Calculated properties

We ran r2SCAN molecular dynamics on a struck Sb lattice atom in aluminium antimonide (AlSb) in F-43m ([-0.08 -1 -0.75] knock-on in a 144-atom cell at 0 K, 4-fold coordinated by Al, launched 33° from the vector to a bonded neighbour, initial line of flight passing 0.7 Å from the Sb atom 4.3 Å ahead) (remark: not checked against measurements) and found that its minimum recoil energy to leave any persistent lattice defect is 23.7 eV and its threshold displacement energy for Frenkel pair formation (not necessarily involving the struck atom) is 23.7 eV.
When a struck Si lattice atom in disilicon dinitride oxide (Si2N2O) (sinoite structure (c < b < a), 3 N and 1 O neighbours, 200-atom cell, 0 K, knock-on about 3° from the line of one bond, heading away from that neighbour, 68° from a bonded-neighbour direction, polar angle 81° from c, line of flight 1.6 Å from the N atom 0.7 Å ahead) is calculated with r2SCAN molecular dynamics (remark: this method missed its lab check in oxides), the minimum recoil energy to leave any persistent lattice defect is 41.0 eV and the threshold displacement energy for Frenkel pair formation (not necessarily involving the struck atom) is 41.0 eV.
When a struck Sb lattice atom in gallium(III) antimonide (GaSb) in F-43m (coordination 4 Ga, 144-atom box, 0 K, recoil angle ≈3° to [-1-1-1] and 3° to a PKA-to-neighbor bond vector, impact parameter b = 0.1 Å for Ga 2.6 Å ahead) is calculated with r2SCAN molecular dynamics (remark: not checked against measurements), the minimum recoil energy to leave any persistent lattice defect is 7.93 eV and the threshold displacement energy for Frenkel pair formation (not necessarily involving the struck atom) is 7.93 eV.